First-principles data

Formula, Symmetry, Case, experimental value, Method, Remark, Theoretical band gap [eV]
Sn3Ge, I-42d, on the lattice of Sn3Pb, -, HSE12+SOC, -, 0.00
rhombohedral Rb2KIn3Sb2, No. 166, -, -, DFT-HSE06, -, 0.00
tetragonal VGe2, No. 139, -, -, OFR2, -, 0.00
monoclinic Ag2YGaGeO6, No. 5, pressurized to 3 GPa, -, DFT-HSE06, -, 2.78
C18H10F2N2O4, P-1, at 3 GPa, -, HSE06+D3(BJ), -, 0.00
pyrite-type GeN2, No. 205, -, -, N12-SX, -, 4.01
In3Ga4P4As3, R3m, -, -, DFT-HSE06, doubtful: the cell may not be fully relaxed, 0.97
trigonal BiFe2F9, No. 150, -, -, DFT-HSE06, not the ground state, 3.67
rhombohedral Sc4Ir3, No. 166, +0.5% uniaxial strain parallel to [11-20], -, DFT-PBEsol, -, 0.00
wurtzite CdO, -, starting from the wurtzite structure, CdO (phase not stated): band gap 0.84 eV (indirect), TPSS, -, 0.00
cubic Y3FeSn, No. 221, -, -, DFT-PBEsol, -, 0.00
orthorhombic NiCuAl, No. 74, pressurized to 3 GPa, -, r2SCAN-L, -, 0.00
B-Ta2O5, No. 15, "(001) biaxial strain, ε∥ = +1.5%, ε⊥ = 0", unstrained Ta2O5 (phase not stated): band gap 4.0 eV, DFT-HSE06, -, 4.50
trigonal Zr2Ni12Si7, No. 147, "(11-20) biaxial strain, ε∥ = -3.6%, ε⊥ = 0", -, DFT-HSE06, -, 0.00
monoclinic CrAu5, No. 12, +1% uniaxial strain parallel to [001], -, PBEsol+DMFT, -, 0.00
Ag2In4BiSbTe4, C222, -, -, DFT-PBEsol, -, 0.00
monoclinic C22H14N2, No. 14, -, -, HSE06+D3, -, 2.91
trigonal NbV5, No. 164, -1% uniaxial strain parallel to [0001], -, LDA+SOC, -, 0.00
CoNi5, P-62m, +1% biaxial strain in the (0001) plane, -, DFT-PBEsol, -, 0.00
monoclinic TiW2NiSi4, No. 6, +1.2% uniaxial strain parallel to [010], -, DFT-PBEsol, -, 0.00
tetragonal BaMgAsF, No. 129, -, -, DFT-HSE06, -, 2.24
monoclinic Ga3Al3Sb2PAs3, No. 8, +3% uniaxial strain parallel to [100], -, GW (G0W0 from r2SCAN), -, 1.53
rhombohedral TiTa5Ge3, No. 146, "(0001) biaxial strain, ε∥ = +1.6%, ε⊥ = 0", -, HISS, -, 0.00
orthorhombic C5H5BrClN, No. 29, pressurized to 2 GPa, -, HSE06+D3(BJ), doubtful: the cell isn't fully relaxed, 3.96